Calculated properties

compound  space group  system  expt.  functional  remark  result
Al2 As3 B1  P3m1, trigonal  Si substitutional on B (site 2 of 2), 1 out of 6  -  DFT-PBEsol  -  substitutional energy -1.0 eV
SnSiC2  I-42d  -  -  DFT-PBE  -  me* 0.29 mₑ
AuSn  -  (10-10) film, about 8 Å thick, with Pd for the outermost Sn  -  DFT-PBEsol  -  calculated band gap Eg 0.0 eV
As2 La1 Ni2(1 0 0)  P4/nmm, tetragonal  6.3 Å thick layer  -  DFT-PBE  -  E_vac − EF 3.8 eV
Ge1 Sb2 Sn1 Te5(0 1 0)  Cm, monoclinic  12.4 Å thick layer  -  DFT-r2SCAN  -  calculated band gap Eg 0.6 eV
As1 In2 P1(112̄0)  P3m1, trigonal  8.4 Å thick layer  -  DFT-PBEsol  -  surface energy 0.5 J/m2
Mo3 Se3 Te5 Zr1  Pm, monoclinic  freestanding sheet, 2L  -  r2SCAN+rVV10  -  average DOS within approximately ±0.2 eV of the Fermi level 0.399 states/eV per atom
4H-SiC  -  ε_biaxial = -1.5%, strain plane (0001)  unstrained SiC (4H, P63mc): band gap 3.26 eV (indirect)  DFT-PBE  -  calculated largest gap near EF 2.078 eV; calculated occupied-unoccupied gap 2.078 eV
C1 Cr1 S1  Pmn2₁, orthorhombic  -  -  MACE-MPA-0 (machine-learned potential)  doubtful: it relaxed to a cell whose proportions differ from the given one's by over 8%  E_form 0.1 eV per atom
bcc Fe(0 0 1)  -  4.2 Å thick layer  -  DFT-PBE  -  average DOS within approximately ±0.2 eV of the Fermi level 1.241 states/eV per atom; spin polarization near the Fermi level -69.63 %; maximum local spin moment 2.910 μ_B
CdAlGaS4  I-4  -  -  PET-OMAD-S (machine-learned potential)  -  bulk modulus K 41 GPa
Hf2S2TeSe  P-1  -  -  r2SCAN+D3(BJ)  doubtful  me* 0.52 mₑ
C1 Ge2 Si2 Sn1(1 0 0)  Imm2, orthorhombic  7.7 Å thick layer  -  DFT-PBE  -  nearest-neighbor distance averaged over all atoms 2.098 Å; z_max − z_min of the slab's atomic positions 6.568 Å; minimum atomic pair distance r_min 1.786 Å
Bi2Te2S  R3m  -  Bi2Te2S (tetradymite, R-3m): density 7550 kg/m³  PBE+D3(BJ)  -  cell parameter a 4.264 Å; cell parameter along the c axis 29.08 Å; crystal density 7.671 g/cc; nearest-neighbor distance averaged over all atoms 2.971 Å; average interlayer distance d 9.694 Å
PtCu5  C2/m  (100) surface, 20.9 Å film  -  DFT-PBEsol  -  surface energy 1.9 J/m2
Mg1 Se2 Zn1(101̄0)  P6₃mc, hexagonal  10.8 Å thick layer  -  DFT-PBE  -  surface energy 0.4 J/m2
CsRbPdBr6  F-43m  -  -  DFT-r2SCAN  -  cell volume per atom 33 Å³/atom
B2 Fe1 Ni1(0 1 0)  Pmn2₁, orthorhombic  15.3 Å thick layer  -  DFT-r2SCAN  doubtful: it includes the strain energy of another functional's geometry  surface energy 2.6 J/m2
Bi6 S1 Se3 Te5  -  freestanding sheet  -  DFT-HSE06  doubtful  valence band maximum below the vacuum level 6.4 eV
Li1 Na1 O1  P6₃/mmc, hexagonal  neutral Li vacancy, supercell size: 24 atoms  -  DFT-PBE  doubtful: the moment doesn't fit the electron count, so bands are partly filled on this k-mesh  calculated largest gap near EF 2.739 eV; calculated occupied-unoccupied gap 0.000 eV
1T-HfS2  P-3m1  sheet, 2 layers  -  PBE+D3(BJ)  -  calculated Eg (direct) 2.008 eV
Sr4MgZnN4  Cmmm  -  -  DFT-PBEsol  doubtful: it relaxed to a cell whose proportions differ from the given one's by over 8%  transverse elastic wave velocity in the polycrystal 2.840 km s⁻¹; Debye temperature from elastic constants 352.3 K
Co1 Te2  -  slab model of the (010) surface, thickness ~9 Å, S replacing the outermost Te atoms  -  DFT-PBEsol  -  E_vac − EF 5.0 eV
ZB InAs  -  Se substitutional on As, 1 out of 16  -  rev-vdW-DF2  doubtful: it includes the strain energy of another functional's geometry  substitutional energy -0.2 eV